{"formula": "cleavage of the Ti–O bond by H₂O₂ (O–O bond retained) in water for the Ti(OH)₃-OTi(OH)₃ cluster model of TiO₂", "case": "extra explicit waters: 3, etchant: 1 M, path: new group binds to the metal first", "xc": "LC-ωPBE-D3(BJ)/SMD//B3LYP-D4", "remark": "this method missed its lab check; includes the metal's uptake of water; the metal may hold too few waters; forms with a further bridge, which can be much lower, were left out", "Gibbs free energy of the third intermediate (bond intact, new non-water ligand on the metal) relative to the separated reactants at 25 °C [kJ mol⁻¹]": -27.8, "Gibbs free energy change at 25 °C on going from the separated reactants to transition state 4 (breaking of the Ti-O bond) [kJ mol⁻¹]": 15.8}
{"formula": "wet-etch cleavage of the Hf–O bond of Hf(OH)₃–OTi(OH)₃ (doped/mixed HfO₂ cluster model) by H₂O₂(aq), O–O preserved", "case": "extra explicit waters: 3, etchant: 1 M, path: new group binds to the metal first", "xc": "r2SCAN-D4/SMD//B3LYP-D4", "remark": "this method missed its lab check; includes the metal's uptake of water; the metal may hold too few waters; forms with a further bridge, which can be much lower, were left out", "Gibbs free energy of the third intermediate (bond intact, new non-water ligand on the metal) relative to the separated reactants at 25 °C [kJ mol⁻¹]": -50.6, "Gibbs free energy change at 25 °C on going from the separated reactants to transition state 4 (breaking of the Hf-O bond) [kJ mol⁻¹]": -20.8, "ΔG of the product complex vs. separated reactants (25 °C) [kJ mol⁻¹]": -45.8}
{"formula": "the aqueous cleavage of the Hf-O bond of Hf(OH)3-OHf(OH)3 (a cluster model of HfO2) by HO2⁻ (keeping its O-O bond)", "case": "3 further explicit waters, etchant at 1 mol/L, a path on which the metal first binds the new group", "xc": "LC-ωPBE-D3(BJ)/SMD//B3LYP-D4", "remark": "this method missed its lab check; includes the metal's uptake of water; the metal may hold too few waters; forms with a further bridge, which can be much lower, were left out", "Gibbs free energy of the third intermediate (bond intact, new non-water ligand on the metal) relative to the separated reactants at 25 °C [kJ mol⁻¹]": -148.8, "Gibbs free energy change at 25 °C on going from the separated reactants to transition state 4 (breaking of the Hf-O bond) [kJ mol⁻¹]": -104.1, "ΔG of the product complex vs. separated reactants (25 °C) [kJ mol⁻¹]": -120.1}
{"formula": "HF₂⁻-mediated Zr–O bond scission in the ZrO₂ model cluster Zr(OH)₃-OZr(OH)₃ in water", "case": "no further explicit solvent waters, etchant at 1 M, metal binds the new group first", "xc": "r2SCAN-D4/SMD//B3LYP-D4", "remark": "this method missed its lab check; includes the metal's uptake of water; the metal may hold too few waters; with so few waters the separated reactants lie too high, so the etchant seems too reactive; forms with a further bridge, which can be much lower, were left out", "Gibbs free energy of the third intermediate (bond intact, new non-water ligand on the metal) relative to the separated reactants at 25 °C [kJ mol⁻¹]": -99.2, "Gibbs free energy change at 25 °C on going from the separated reactants to transition state 4 (breaking of the Zr-O bond) [kJ mol⁻¹]": -53.9, "ΔG of the product complex vs. separated reactants (25 °C) [kJ mol⁻¹]": -67.1}